First-principles data

Vacancy-mediated Rh diffusion in orthorhombic IrSi (Pnma, No. 62) (from Rh_Si plus V_Si, ground-state pair has Rh moved to the Ir sublattice, lattice parameters b < a < c) was studied in optB86b-vdW on r2SCAN geometries (remark: not checked against measurements; an upper bound; activation energies built on it missed their lab check), where its activation energy for migration in the [010] direction equals 0.90 eV, its upper bound on the barrier to 3D long-range migration, E_m equals 2.03 eV and its highest transition-state energy among the impurity hops, referenced to the ground-state impurity–vacancy complex equals 0.32 eV.
Within r2SCAN, vacancy-mediated Nb diffusion in cubic Ni3Si (Pm-3m, No. 221) (substituting for Ni, as a complex with a vacant Ni site) (remark: not checked against measurements; an upper bound; activation energies built on it missed their lab check) is found to have a 3D migration barrier of 1.14 eV and a highest transition-state energy among the impurity hops, referenced to the ground-state impurity–vacancy complex of 0.32 eV.